Al₂MnNb (No. 123); r2SCAN; ΔE_f: -0.33 eV per atom
Lu₂Ge₂O₇ (lutetium pyrogermanate) (No. 2); r2SCAN; ΔE_f: -2.79 eV per atom
RbKSr2Bi2 (P4mm); r²SCAN+rVV10; ΔE_f: -0.84 eV per atom
Fe₂Sc₂CP₂ (No. 12); r2SCAN; ΔE_f: -0.83 eV per atom
Sc4InAl (P-6m2); r2SCAN; ΔE_f: -0.42 eV per atom
Zn₄Cu (No. 8); r2SCAN; ΔE_f: -0.02 eV per atom
CaLa3Cu4 (P4/mmm); r2SCAN; ΔE_f: -0.10 eV per atom
SnCoF₄ (No. 5); r²SCAN+U; ΔE_f: -2.34 eV per atom
Pu₃NaCs₄O₁₂ (No. 87); r²SCAN+U; ΔE_f: -2.40 eV per atom
Zn₃Rh₂La₂ (No. 12); r2SCAN; ΔE_f: -0.63 eV per atom
La2Cu3Sn6 (I4mm); r2SCAN; ΔE_f: -0.43 eV per atom
W₂Ti₄Ge₅ (No. 72); r2SCAN; ΔE_f: -0.44 eV per atom
Ga₅Ag₃Sr₂ (No. 115); r2SCAN; ΔE_f: -0.34 eV per atom
Pt₂Zr (No. 139); r2SCAN; ΔE_f: -1.08 eV per atom
InRh₄Ca₂Sb₃ (No. 115); r2SCAN; ΔE_f: -0.73 eV per atom
AgMg₂Y₃ (No. 123); r2SCAN; ΔE_f: -0.18 eV per atom
W2RhPt2 (C2/m); r2SCAN; ΔE_f: -0.19 eV per atom
Ag2TeS (P1); r²SCAN+rVV10; ΔE_f: -0.01 eV per atom
LaHI₂ (No. 160); r²SCAN+rVV10; ΔE_f: -1.51 eV per atom
CuThSb (No. 187); r2SCAN; ΔE_f: -0.69 eV per atom
MnCu₂YSr₂O₇ (No. 46); r²SCAN+U; ΔE_f: -2.36 eV per atom
Au₃IrLa₂Ge₄ (No. 99); r2SCAN; ΔE_f: -0.74 eV per atom
Nb4SiSe8 (R3m); r2SCAN; ΔE_f: -0.89 eV per atom
InTl₅Cl₆ (No. 12); r²SCAN+rVV10; ΔE_f: -1.13 eV per atom
Cu3In2GaSe6 (C2); r2SCAN; ΔE_f: -0.56 eV per atom
In₃TaHf₄ (No. 139); r2SCAN; ΔE_f: -0.18 eV per atom
Au₁₂Ag₆Pt (No. 148); r2SCAN; ΔE_f: -0.04 eV per atom
Hf₂LiNa₃O₆ (No. 12); r2SCAN; ΔE_f: -2.88 eV per atom
MgHgSe2 (P-4m2); r²SCAN+rVV10; ΔE_f: -0.83 eV per atom
CoZnRbCs₅O₅ (No. 8); r²SCAN+U+rVV10; ΔE_f: -1.37 eV per atom
Ga₅PtSc₃ (No. 189); r2SCAN; ΔE_f: -0.87 eV per atom
PuScSn6 (P4/mmm); r2SCAN; ΔE_f: -0.32 eV per atom